compound	space group	functional	calculated minimum direct band gap [eV]
Sn2WO5	No. 63	GGA-PBEsol	1.49
SF6	P-3m1	HSE	9.19